First-principles data

Crystal & Symmetry & Functional & Result \\
\hline
Sr$_2$Ta$_2$O$_7$ & Cmcm & r2SCAN + SOC & SOC-induced valence-band spin splitting 0.00 meV; α (VB spin splitting) 0.00 eV Å; conduction band spin-splitting energy 0.00 meV; CB spin-splitting coefficient α 0.00 eV Å \\
La$_2$Al$_2$GeS$_8$ & Cmc2$_1$ & r2SCAN + SOC & SOC-induced valence-band spin splitting 0.00 meV; conduction band spin-splitting energy 0.00 meV \\
CsIrTe2 & R3m & r2SCAN + SOC & SOC-induced valence-band spin splitting 18 meV; conduction band spin-splitting energy 37 meV \\
Cs$_2$TiP$_2$ & Ibam & r2SCAN + SOC & SOC-induced valence-band spin splitting 0.00 meV; α (VB spin splitting) 0.00 eV Å; conduction band spin-splitting energy 0.00 meV; CB spin-splitting coefficient α 0.00 eV Å \\
Pb3Se2Cl2 & C2/m & r2SCAN + SOC & SOC-induced valence-band spin splitting 0.00 meV; α (VB spin splitting) 0.00 eV Å; conduction band spin-splitting energy 0.00 meV; CB spin-splitting coefficient α 0.00 eV Å \\
KLi$_3$Pa$_4$O$_{12}$ & Im$\bar{3}$ & r2SCAN + SOC & SOC-induced valence-band spin splitting 0.00 meV; α (VB spin splitting) 0.00 eV Å; conduction band spin-splitting energy 0.00 meV; CB spin-splitting coefficient α 0.00 eV Å \\
BaSi$_2$TeO$_8$ & C2/m & r2SCAN + SOC & SOC-induced valence-band spin splitting 0.00 meV; α (VB spin splitting) 0.00 eV Å; conduction band spin-splitting energy 0.00 meV; CB spin-splitting coefficient α 0.00 eV Å \\
CdSb$_2$O$_4$ & C2/m & r2SCAN + SOC & SOC-induced valence-band spin splitting 0.00 meV; α (VB spin splitting) 0.00 eV Å; conduction band spin-splitting energy 0.00 meV; CB spin-splitting coefficient α 0.00 eV Å \\